DFT results

r2SCAN gives BaGaPO (P3m1) a non-polar reference's energy above the crystal of 382 meV/atom.

r2SCAN+rVV10 predicts that TeSe₄ (Cc) has a non-polar reference's energy above the crystal of 65.3 meV/atom.